| crystal | symmetry | functional | result |
|---|---|---|---|
| La$_5$Cu$_2$Ge | I4/mcm | r²SCAN | EFG V$_{zz}$ (Cu) -3.89 ×10²¹ V/m²; (V$_{xx}$ − V$_{yy}$)/V$_{zz}$ at the Cu site 0.41; modulus of the copper nuclear quadrupole coupling e²Qq/h 20.7 MHz; frequency of the uppermost Cu NQR line 10.6 MHz; EFG V$_{zz}$ (Ge) -5.64 ×10²¹ V/m²; (V$_{xx}$ − V$_{yy}$)/V$_{zz}$ at the Ge site 0.00 |
| HfZrCo2 | P4/mmm | r²SCAN | average Bader volume of Hf 14.2 Å³; average Bader volume of Zr 14.3 Å³; average Bader volume of Co 18.2 Å³ |